First-principles data

Q: What does r2SCAN give for the (001) facet of Ir-Rh compound IrRh [Pmmn] (10.8 Å slab)?
A: The mean NN distance is 2.627 Å, the slab thickness d between the centres of the outermost atoms is 9.243 Å and the shortest interatomic distance is 2.590 Å.